DFT results

At the HSE06 hybrid DFT level, an O vacancy holding one H (charge 0; as H on metal; the missing O was bonded to 1 In, 1 Ga and 1 Zn; nearest metals Ga at 1.7 Å, Zn at 2.2 Å, In at 2.6 Å, Zn at 3.1 Å and Zn at 3.5 Å) in low-density amorphous structure of InGaZnO4 at 5.53 grams per cubic centimetre (remark: not checked against measurements; a learned potential made the glass) shows an excess energy over the mean of the next higher and next lower charge states (positive means never the ground state) of 0.40 eV.